DFT results

Ca$_{4}$CdS$_{5}$ (space group R3m) by r2SCAN => modulus of rigidity (G) 8 GPa, Young's modulus E 23 GPa